First-principles data

[r²SCAN] Ca3CrN3 in P63/m: elastic constant (C11) = 127 GPa, elastic constant (C12) = 36.4 GPa, elastic constant (C13) = 51.7 GPa, elastic constant (C33) = 160 GPa, elastic constant (C44) = 46.2 GPa
[r²SCAN+rVV10] BaGaBi2 in C2/c: interband ε2 (3 eV) = 15, interband ε2 (5 eV) = 6.9
[r²SCAN+rVV10] CH7CuN9 in C2/c: distance to the next valence band of its spin = 0.15 eV
[HSE06] Ca3SiP4 in Pnma: computed band gap = 1.92 eV
[r²SCAN+rVV10] C12H9ClMnN8 in P-1: largest spin moment within a sphere = 4.10 μB
[r²SCAN] SrMg2GaSi in I4mm: field gradient Vzz (Si) = 1.50 ×10²¹ V/m², field gradient's asymmetry (Si) = 0.00
[r²SCAN+rVV10] C9H12Br2CuN4O3 in P-1: electrons per atom (filled shells, Cu 3d) = 9.3, band centre from the valence band top (filled shells, Cu 3d) = -2.53 eV, electrons per atom (filled shells, C 2p) = 2.5, band centre from the valence band top (filled shells, C 2p) = -5.81 eV, electrons per atom (filled shells, O 2p) = 4.7, band centre from the valence band top (filled shells, O 2p) = -4.49 eV
[r²SCAN+rVV10] Rb4Pm3HoS8 in R-3m: electron density of states mass = 0.88 m_e, effective density of conduction states at 300 K = 2.1e+19 per cm³, distance to the next conduction band = 0.02 eV, hole mass = 0.90 m_e, hole density of states mass = 1.8 m_e, effective density of valence states at 300 K = 6e+19 per cm³
[r²SCAN] LaNi3Ga in Imma: states at the Fermi level = 0.53 per eV per atom
[r²SCAN+rVV10] NaPbZnCl5 in C2/c: energy above hull = 62 meV/atom, cohesive energy = 3.12 eV/atom, density = 3.83 g/cm³, formation energy with spin-orbit coupling = -1.523 eV/atom
[r²SCAN] Y2MnNi3P4 in P-4m2: resistivity times mean free path along worst axis = 48.3 ×10⁻¹⁶ Ω m²
[r²SCAN] Y3RuPt2InSn2 in Amm2: unscreened plasma energy of free electrons = 3.30 eV, least unscreened plasma energy over polarisations = 2.78 eV, lowest plasmon = 14.73 eV, sunlight absorbed by an opaque piece = 51 %, daylight through a 10 nm film = 22 %, width of hyperbolic range = 0.00 eV
[r²SCAN] Au2Zn in P63/mmc: interband ε2 (0.5 eV) = 58, interband ε2 (0.75 eV) = 16, interband ε2 (1 eV) = 5.9, interband ε2 (1.25 eV) = 8.9, interband ε2 (1.5 eV) = 10, interband ε2 (2 eV) = 8.8
[r²SCAN] ZrCuZn5 in P4/mmm: energy of formation = -0.20 eV/atom
[r²SCAN+U] Li4UF8 in Pnma: shear modulus = 32.4 GPa, Young's modulus = 82.4 GPa, Poisson ratio = 0.27, density = 4.93 g/cm³, hydrostatic bulk modulus = 59.6 GPa, universal anisotropy index = 0.21
[r²SCAN+U] MgMnV(PO4)2F2 in P1: bulk modulus = 80 GPa